1. bond scission in Mo(CO)4* to give Mo(CO)3* and CO* on a β-Mo2N(001) slab terminated by Mo and N atoms: harmonic transition-state theory on RPBE//rev-vdW-DF2 (remark: a bond is so stretched that an adsorbate may be little more than its pieces; a ligand is bound by another atom than usual; the saddle has no imaginary mode on a rigid slab) log10(k_1/s⁻¹), forward step, T = 200 °C 8.2, log10(k_1/s⁻¹), forward step, T = 300 °C 9.0, log10(k_1/s⁻¹), forward step, T = 400 °C 9.5
2. anatase-phase TiO2 with 2 Al substituted for Ti and 2 Li inserted interstitially in a cell of 8 formula units, most stable configuration found, fully relaxed cell: LDA (remark: the same calculation in r2SCAN+rVV10 missed its lab check; these methods wrongly put other TiO2 phases below rutile) energy difference ΔE relative to the rutile structure -93.0 meV per formula unit
3. SiH2CH3 on Si-terminated Mo5Si3(110): rev-vdW-DF2 adsorbate net charge from Bader charge analysis -0.16 e, work function change upon adsorption at one adsorbate per 1.01 nm² -0.24 eV, top harmonic vibrational frequency of the adsorbed species 3015 1/cm
4. hydroxylated monoclinic ZrO2(-111), with 4.5 bridging OH per nm², reaction O-H* + Ru(EtCp)2 → O-Ru(EtCp)* + EtCpH (Ru(EtCp)2 = bis(ethylcyclopentadienyl)ruthenium) at a full inhibitor layer of aniline (bound by aniline + OH* → C6H6N* + H2O; 2.3 per nm²), less one molecule per cell,, 1.33 nm² cell, gas at 10 Pa: transition-state theory on HSE06-D3(BJ)//r2SCAN+rVV10 (remark: not checked against measurements; an unconfirmed saddle; with estimated vibrations) Arrhenius activation energy at 250 °C, relative to the adsorbed state 2.49 eV, log10 of the forward rate constant from the adsorbed state (s⁻¹) at 250 °C -11.5, log10 of the reverse rate constant in s⁻¹ at 250 °C 9.1, log10 of the reaction probability at 250 °C -16.9
5. first transition state in the aqueous cleavage of the Ge-S bond of Ge(OH)3-SGeH3 (a cluster model of sulfur-passivated germanium) by H3PO4, 3 further explicit waters, etchant at 1 mol/L, associative path; at this point: Ge-O forms and H transfer: B3LYP-D4/C-PCM d(Ge–S) for the bond to the leaving group 2.207 Å, imaginary frequency magnitude 55 1/cm, forming Ge–O bond distance 2.616 Å, angle between the incoming and leaving groups at the reaction center 89 degrees
6. amorphous Al2O3 with 7.2 OH per nm², reaction O-H* + MoCl5 → O-MoCl4* + HCl at a full inhibitor layer of pyrrole (bound by pyrrole + OH* → C4H4N* + H2O; 2.7 per nm²), 1.11 nm² cell: r2SCAN+rVV10 (remark: not checked against measurements; from a constrained structure, not a true saddle; one patch of a glass that a learned potential made; the slab has a lower form; the true top may be higher) saddle-point energy relative to the isolated reactants -0.98 eV, activation barrier from the adsorbed state 0.53 eV, ΔE_TS, inhibited minus uninhibited surface, each at its best site 0.33 eV
7. single gas-phase pair of neutral Ar and Cd atoms, lowest state found, E(AB) − E(A) − E(B): scalar-relativistic LDA (remark: not checked against measurements; the basis may hold a barely bound electron too tightly) interaction energy at a separation of 0.45 Å 2084.6 eV
8. Mo(110)-(2×1)-O (θ = 1/2, 3-fold hollow sites), Cl atom (bonded to 3 Mo of the surface) of reacted BCl3 (split into BCl2 (on Mo and O) and Cl (on Mo)), 0.89 nm⁻² coverage: PBEsol ΔSCF on r2SCAN+rVV10 geometries (remark: its lab check passed, but had no case like this; other products may be lower) Cl 2p3/2 core-level binding energy relative to E_F (calibrated against one experimental peak) 199.03 eV
9. amorphous MoO3, OH coverage 4.1 nm⁻² (native MoOx model), reaction OH* + Hacac → acac* + H2O (Hacac = acetylacetone (enol)), supercell area of 1.46 nm²: optB88-vdW//r2SCAN+rVV10 (remark: not checked against measurements; one patch of a glass that a learned potential made) reaction energy before product desorption, relative to the separated reactants -0.70 eV, energy of the separated products relative to the separated reactants 0.58 eV, ΔE, separated reactants → separated products, annealed surface -0.25 eV, ΔE_des (gaseous product) 1.28 eV
10. clean Ru(0001), reaction AlH3(NMe3) → AlH2(NMe3)* + H* (AlH3(NMe3) = trihydrido(trimethylamine)aluminium) at a full inhibitor layer of aniline (bound by aniline → C6H6N* + ½ H2; 1.9 per nm²), less one molecule per cell,, 1.57 nm² slab cell, gas phase at 10 Pa: transition-state theory on r2SCAN+rVV10 (remark: not checked against measurements; assumes that the H is carried off; with estimated vibrations) log10(r_net / s⁻¹) per site at 150 °C, competing reactions neglected 4.4, log10(r_net / s⁻¹) per site at 250 °C, competing reactions neglected 4.4, log10(r_net / s⁻¹) per site at 350 °C, competing reactions neglected 4.3
11. the reaction Rh(CH3)(CO)2* + H* → Rh(CO)2* + CH4* on Rh(211): rev-vdW-DF2 (remark: this method missed its lab check) reaction barrier referenced to the separately adsorbed reactants 0.72 eV
12. methylated amorphous SiO2 (a model of SiOCH), with 2.8 Si-CH3 and 1.4 OH per nm², carrying the product of O-H* + Ru(tmm)(CO)3 → O-Ru(CO)3(tmm·H)*, reaction Ru(CO)3(tmm·H)* + H2 → RuH(CO)3* + tmm·H2, supercell area of 1.45 nm²: optB88-vdW//r2SCAN+rVV10 (remark: not checked against measurements; one patch of a glass that a learned potential made; the precursor's own reaction is doubtful; the slab may have a lower form) activation barrier from the adsorbed state 1.23 eV, saddle-point energy relative to the isolated reactants 1.14 eV, reaction energy before product desorption, relative to the separated reactants -0.63 eV, energy of the separated products relative to the separated reactants 0.90 eV, ΔE, separated reactants → separated products, annealed surface 0.72 eV, ΔE_des (gaseous product) 1.52 eV
13. low-density a-InGaZnO4 (ρ = 5.53 g/cm³), O atom (neighbours Zn at 1.94 Å (which has 3 O), In at 2.07 Å (6 O), In at 2.10 Å (5 O); 2.61 Å from the defect) at interstitial H (charge -1; as H on metal; nearest metals Zn at 1.8 Å, In at 1.9 Å, Zn at 2.5 Å, Ga at 2.8 Å and In at 3.1 Å): LAK ΔSCF on r2SCAN geometries (remark: not checked against measurements; a learned potential made the glass; usually not the lowest form at this charge; without the cell's charged background, about 0.2 eV higher per unit of positive charge) ΔE_B(O 1s) with respect to the pristine-film O average -0.79 eV
14. gaseous S2Cl2, name: disulfur dichloride: PBE0-D3(BJ)//ωB97X-D3(BJ) ionization energy without geometry relaxation 9.83 eV, adiabatic ionization potential 9.27 eV
15. La2Si2O7 glass, reaction La-O + H2O → La-OH + H-O of one molecule with one La-O bond, one La–O bond (2.75 Å, chosen for a low saddle-point energy), La under attack 8-fold coordinated by O, leaving O shared by 1 Si and 2 La at 92° and 98° to the bond: PBE0-D3(BJ) on r2SCAN+rVV10 geometries (remark: the same calculation in r2SCAN+rVV10 missed its lab check on reaction energies; a learned potential made the glass; other bonds change too; the search is unsure in glasses with a metal; the attacked bond doesn't fully break; the product is barely a minimum) product-state energy with the free molecule plus empty glass as the zero of energy (negative = more stable) -0.64 eV
16. β-Si3N4 (0001) surface with NH2 and NH densities of 6.0 and 6.0 nm⁻², respectively, reaction N-H* + N-SiH(NMe2)2* → (N)2SiH(NMe2)* + HNMe2 (later ligand exchange; following N-H* + SiH(NMe2)3 → N-SiH(NMe2)2* + HNMe2; the grafted Si is bonded to one NH of the surface), surface supercell of 1.50 nm²: HSE06-D3(BJ)//r2SCAN+rVV10 (remark: not checked against measurements) reaction energy to the separated products at the best site found 0.86 eV